First-principles data

HSE06 gives the (001) surface of Pt5PdCu6 in P2/m (19.5 Å film) a density of states within about 0.2 eV of the Fermi level of 0.384 states/eV per atom. PBEsol predicts that the (11-20) facet of YFeGe₂ in #166 (4.0 Å thick) (remark: not the ground state) has a density of states within about 0.2 eV of the Fermi level of 1.049 states/eV per atom, a spin polarisation near the Fermi level of -49.20 % and a largest spin moment on one atom of 2.322 μB. r2SCAN gives the (010) surface of NbSn in Cmcm (10.2 Å film) a density of states within about 0.2 eV of the Fermi level of 0.780 states/eV per atom. r2SCAN predicts that the (100) facet of WMoC in #29 (9.0 Å thick) has a density of states within about 0.2 eV of the Fermi level of 0.538 states/eV per atom. r2SCAN gives a thin film exposing the (11-20) face of Y₄PdCu₂Zn (~7 Å slab cut parallel to {110} of the cubic parent structure, with Au occupying the outermost Cu sites) a density of states within about 0.2 eV of the Fermi level of 0.779 states/eV per atom. PBEsol gives a thin film exposing the (100) face of ScFeSi (film thickness ~10 Å, plane indexed on the ordered lattice) a density of states within about 0.2 eV of the Fermi level of 0.802 states/eV per atom, a spin polarisation near the Fermi level of -38.84 % and a largest spin moment on one atom of 1.553 μB. BLYP gives a (001) film of Au2Cu3Al2 (about 13 Å thick (on the ordered crystal's own axes)) a density of states within about 0.2 eV of the Fermi level of 0.369 states/eV per atom. TM gives the (110) facet of HfMoSi₄ in #123 (4.5 Å thick) a density of states within about 0.2 eV of the Fermi level of 0.625 states/eV per atom.